Calculated properties

thortveitite-type indium pyrosilicate, free carriers (electrons)
functional: r2SCAN + SOC
thermopower S with 1e+18 carriers/cm³ at 600 K: -460 μV/K
thermopower S with 1e+19 carriers/cm³ at 600 K: -266 μV/K
thermopower S with 1e+20 carriers/cm³ at 600 K: -102 μV/K

Ba3GeO4 (#31), holes in the valence band
functional: HSE06 + SOC
thermopower S with 1e+18 carriers/cm³ at 600 K: 656 μV/K
thermopower S with 1e+19 carriers/cm³ at 600 K: 458 μV/K
thermopower S with 1e+20 carriers/cm³ at 600 K: 266 μV/K
thermopower S with 1e+21 carriers/cm³ at 600 K: 114 μV/K

ZnO (P3m1), electrons
functional: HSE06 + SOC
thermopower S with 1e+19 carriers/cm³ at 600 K: -214 μV/K
thermopower S with 1e+20 carriers/cm³ at 600 K: -75 μV/K

InBi2YO6 (#14), free carriers (electrons)
functional: r2SCAN + SOC
thermopower S with 1e+18 carriers/cm³ at 600 K: -697 μV/K
thermopower S with 1e+19 carriers/cm³ at 600 K: -499 μV/K
thermopower S with 1e+20 carriers/cm³ at 600 K: -302 μV/K
thermopower S with 1e+21 carriers/cm³ at 600 K: -121 μV/K